Formula, Symmetry, Case, Theory, Remark, Result
wurtzite-phase AlN(0001) layer between two platinum (111) contacts held at the same potential, -, "8 cation planes thick, fcc Pt strained to fit the film, abrupt single-domain model, with 1/3 H added for each outermost cation at its top interface, polarized away from the top interface, planes counted from the interface that the polarization points away from", r2SCAN+rVV10, not checked against measurements; an electrode reconstructed, "avg. cation Bader charge, cation plane no. 7 2.40 e; avg. cation Bader charge, cation plane no. 8 2.35 e"
the gas-phase ligand exchange GaF3 + BBr3 → GaBrF2 + BBr2F, -, -, r2SCAN-D4//ωB97X-D3(BJ), not checked against measurements, ΔH_rxn at 298 K -116.2 kJ mol⁻¹
Ge vacancy near the SiO2/Si0.5Ge0.5(001) interface (Si0.5Ge0.5 strained to Si), -, "2.1 Å from interface 1 on the Si0.5Ge0.5 side, at a site with 2 Ge and 2 Si nearest neighbours", hybrid DFT (HSE06), one site in one model; the defect moves or rebonds away from this site; the carrier is trapped on other atoms nearby; its rebonding leaves an atom further out short of a bond, "net spin magnetic moment in charge state -1 1 μB; shortest Si-Si distance across the vacancy in charge state -1 2.40 angstrom; maximum Hirshfeld spin moment on a single atom (Ge), charge state -1 0.44 μB"
InF3(01-12), -, "reaction In(OiPr)2* + F* + iPrOH(g) → In(OiPr)3* + HF(g) at a top In atom (originally bonded to 6 F), cell area 1.17 nm²", rev-vdW-DF2//r2SCAN+rVV10, not checked against measurements; a state may be metastable, energy change on ligand uptake 0.54 eV
"O-deficient antipolar orthorhombic (Pbca) Hf0.5Zr0.5O2 with 1.56% of the O sites vacant, uncompensated", -, "polar-phase (111) in-plane lattice, ε∥ = +2%, this phase in its lowest-energy epitaxial orientation, single quasirandom Hf16Zr16O63 supercell", HSE06 on r2SCAN+rVV10 geometries, not checked against measurements, computed electronic band gap (counting any defect levels) 2.43 eV
"Si0.5Ge0.5(100), with OH on each dimer's Si and H on its Ge, on alternate sides of the row", -, "etch step (*GeH)(*Si)2Si(OH) + HF(g) + HF(g) → (*GeH)(*Si)2SiF + HF(g) + H2O(g) (HF replacing OH, with a second HF as the proton's relay), at the Si that starts bonded to O at 1.66, Si at 2.35, Si at 2.36 and Ge at 2.47 Å, whose 1.66 Å bond breaks, 1.22 nm² cell", RPBE//r2SCAN+rVV10, not checked against measurements; one random arrangement of the alloy, energy of co-adsorption of both molecules prior to reaction (exothermic negative) -0.68 eV; net energy change from isolated reactants to isolated products -0.45 eV; ΔE_rxn from isolated reactants to adsorbed products (before desorption) -0.61 eV; energy required to desorb both gaseous products 0.16 eV
rutile GeO2, #136, "O-site N, charge state -1, C_2v symmetry", DFT (r2SCAN), -, mean separation of the defect's nitrogen atom from 3 neighbouring germanium atoms 1.817 angstrom; total spin magnetic moment 0 μB
cubic BAs, #216, "B-site Be next to H in an interstitial position, charge 0, Cs symmetry, local vibrational mode: the 2nd highest of 5, mainly a stretch of As-H", RPBE at r2SCAN's lattice, -, "harmonic mode frequency ω (64-site supercell, Brillouin zone sampled at one point) 1127 1/cm"
*CH3N(CH3)CH2CHN(CH3)CH3 decomposition to *CH3N(CH3)CHCH2 + *N(CH3)2 over the Ni/Si-terminated (010) facet of NiSi (lattice constants b < a < c), -, -, optB88-vdW//rev-vdW-DF2, the same calculation in rev-vdW-DF2 missed its lab check, "intrinsic activation energy of the surface step, from the adsorbed reactant 1.26 eV"
"Ru(0001), with a quarter layer of O in hcp hollows (2×2)", -, "band of the antisymmetric C-H stretch of CH3 bonded to Si (6 modes per cell) at the reacting site after the step SiMe3(NMe2) → SiMe3* + NMe2*, simulation cell of 1.0 nm²", r2SCAN+rVV10, not checked against measurements; the product may have lower forms, "integrated IR absorption intensity per cell, polarised along the surface normal 20 km/mol"
oxygen vacancy (V_O) close to the interface of indium-terminated InP(001) with HfO2, -, "1.2 Å into the amorphous HfO2 from interface 1, the upper cation-terminated (001) face of InP against HfO2, at a site bonded to 2 Hf + 1 In", HISS, one site in one model; a nearby site is lower; a lower state of another sort isn't counted; a lower structure may be missing; the same calculation in HSE06 missed its lab check, effective U for charge state +1 -0.06 eV
In-Ga-O in the amorphous phase (In:Ga at. ratio 1:5), -, "O atom (bonded to 1 In and 2 Ga; 2.55 Å from the defect) at an O vacancy (charge +2; the missing O was bonded to 3 Ga; nearest metals Ga at 1.9 Å, Ga at 2.2 Å, Ga at 2.8 Å, Ga at 3.0 Å and Ga at 3.3 Å)", HSE06 on r2SCAN geometries, such values missed their lab check; a learned potential made the glass; includes a lasting rearrangement of the glass, ¹⁷O quadrupolar coupling constant C_Q 3.79 MHz